Within GGA-PBEsol, ordered Hf0.75Ti0.25N (Pm-3m) (remark: doubtful: it includes the strain energy of another functional's geometry) is found to have a mixing energy relative to TiN and HfN in the Fm-3m structure of 22.95 meV/atom.